Calculated properties

Q: What does r2SCAN+rVV10 give for a freestanding Hf0.5Zr0.5O2 membrane with (001) faces and 6 cation layers, derived from the polar oIII polymorph (Pca2_1) (c polar axis, Hf and Zr ordered in alternate planes, 1×2 lateral cell, 2 pairs of OH⁻ (positive face) and H⁺ (negative face), 2 Nd at Hf sites plus 1 O vacancy per 53 Å² cell, dopants in the surface cation layer of the positive face) (remark: this method missed its lab check; includes a lasting rearrangement of the host; the doped film is only metastable with the dopants in the middle; includes a rearrangement of a face with the dopants in the middle)?
A: The E_seg relative to the middle of the film (negative means favorable) is -0.679 eV per Nd.